Compound, Space group, Functional, Calculated E_g [eV]
Sc2Cd, "P63/mmc, No. 194", r2SCAN+rVV10, 0.00
Ba2SrIn4O9, "R32, No. 155", HSE, 3.08